First-principles data

gas-phase abstraction Ru(EtCp)(dmpd) + F → Ru(CH3C(CH2)CHC(CH2)CH2)(EtCp) + HF, dmpd: 2,4-dimethylpentadienyl | ωB97X-D3(BJ) | Hirshfeld charge of Ru in the first product: 0.41 e | r(F–H) for the bond formed in the second product: 0.93 Å | Mayer bond order (MBO) of the newly formed F–H bond in the second product: 0.97 | Hirshfeld atomic charge of F in the second reaction product: -0.22 e